First-principles data

DFT-r2SCAN run on ordered Sr₀.₅Ca₀.₅PbS₂ (P4mm, #99) finished: V/N = 26.1 A^3/atom
PBEsol with the coupling to phonons run on NiAs-type CuSn (P6₃/mmc, #194) finished: γ = 2.00 mJ/(mol K²)
DFT-r2SCAN run on LaAcF₆ (Pm-3, #200) finished: optical permittivity ε_opt = 2.94, wavenumber of the lowest optical phonon at the Γ point = 103 cm^-1, highest optical phonon frequency for q → 0 including the nonanalytic term = 512 cm^-1
DFT-r2SCAN run on Ti₂GeN (P6₃/mmc, #194) finished: r2SCAN resistivity of a square wire of width 8 nm at room temperature = 23.1 μΩ·cm
DFT-HSE06 run on RhAs₃ (Im-3, #204) finished: calculated bandgap = 0.07 eV
DFT-r2SCAN run on YPbSn₂ (P4/mmm, #123) finished: density = 8.22 g/cm3, energy relative to competing phases = 99 meV/atom, crystal binding energy relative to isolated atoms = 3.74 eV atom⁻¹, total DOS at the Fermi energy = 0.55 per eV per atom
DFT-r2SCAN run on CsZn4Sb3 (P-43m) finished: density = 4.86 g/cm3, crystal binding energy relative to isolated atoms = 1.90 eV atom⁻¹, total DOS at the Fermi energy = 0.186 per eV per atom
r2SCAN+rVV10 run on Na₃CrO₃F₃ (P1, #1) finished: V/N = 12.1 A^3/atom
DFT-HSE06 run on CaZnNF (P4/nmm, #129) finished: calculated direct gap E_g^dir = 2.24 eV, density = 4.47 g/cm3, energy relative to competing phases = 190 meV/atom
DFT-HSE06 run on CdGeO₃ (R-3c, #167) finished: calculated bandgap = 2.93 eV
DFT-r2SCAN run on KMo₃S₃ (P6₃/m, #176) finished: second-largest principal plasma energy ħω_p as a fraction of the largest = 0.01, mean interband contribution to Im ε between 800 and 2500 nm = 0.2, mean absorption cross section per unit volume of a small sphere in water at wavelengths from 700 to 1350 nm = 0.9 μm² per μm³, mean absorption cross section per unit volume of a small sphere in water at wavelengths from 400 to 700 nm = 4.9 μm² per μm³
DFT-r2SCAN run on NaHgP (P6₃mc, #186) finished: density = 6.10 g/cm3, total DOS at the Fermi energy = 0.017 per eV per atom